Simulation summary

PBEsol predicts that Mn2ZnC (P63/mmc) has a bulk modulus of 171 GPa.
r2SCAN+D3(BJ) gives Ga2Al2AsSb3 (Cm) a calculated gap between filled and empty levels of 0.000 eV.
HSE06 gives Pb substituting for In (next to 1 As and 3 P) in In2Ga4PAs5 (P3m1) (1 in 8) (remark: doubtful) a net spin moment of the cell of 0.000 μB and a largest spin moment on one atom of 0.000 μB.
optB88-vdW predicts that Ge3 Mo5 (C2/c) has a density of states within about 0.4 eV of the Fermi level of 0.692 states/eV per atom.
r2SCAN predicts that gold substituting for molybdenum in Mo1 P2 (Cmc2_1) (1 in 12) has a density of states within about 0.4 eV of the Fermi level of 0.209 states/eV per atom.
HSE06 gives As1 Ca1 O8 P1 Sr2 (R3m) (remark: doubtful: it includes the strain energy of another functional's geometry) an energy of mixing from Sr2CaP2O8 and Sr2CaAs2O8 in the R-3m structure of 9.351 meV/atom.
r2SCAN+D3(BJ)+SOC gives As2 Hf5 P2 Zr1 (Amm2) a density of states within about 0.4 eV of the Fermi level of 0.475 states/eV per atom.
LDA gives lithium substituting for zinc in Cu6 Zn1 (R-3) (1 in 4) a density of states within about 0.4 eV of the Fermi level of 0.292 states/eV per atom.